{"formula": "Hf3Zr2C3N2", "sg": "P1", "case": "neutral Hf vacancy (site 3 of 3), 30-atom cell", "xc": "r2SCAN", "mean outward displacement of first-shell atoms from the defect site [Å]": 0.127, "maximum host-atom displacement Δr_max [Å]": 0.135}
{"formula": "AgInZrTe₃", "sg": "P2₁/m", "case": "(010) facet, 4.1 Å thick", "xc": "mBEEF", "computed smallest valence-to-conduction band gap at the same k-point [eV]": 1.264}
{"formula": "CaV2O6", "sg": "C2/c", "xc": "r2SCAN", "remark": "doubtful", "hole effective mass (harmonic mean over directions) [m_e]": 3.096}
{"formula": "FePt₃Ni₃", "sg": "Cm", "xc": "PBEsol", "magnetization M [μB/atom]": 0.80}